Computed values

crystal & symmetry & case & functional & result \\
\hline
PdCd & Pm-3m & fixed PdIn cell & TM & average DOS within approximately ±0.2 eV of the Fermi level 0.416 states/eV per atom \\
NbMoSe3Te & P3m1 & -3% isotropic strain within the (0001) plane & r²SCAN+D3(BJ) & average DOS within approximately ±0.2 eV of the Fermi level 0.544 states/eV per atom; ΔE vs. the undeformed cell 25.33 meV/atom; average in-plane stress (tensile positive) -6.262 GPa \\
CrNi2 & P63/mmc & - & LDA & average DOS within approximately ±0.2 eV of the Fermi level 1.588 states/eV per atom \\
Ti3MoC2N2 & Cmmm & - & HSE06 & average DOS within approximately ±0.2 eV of the Fermi level 0.250 states/eV per atom \\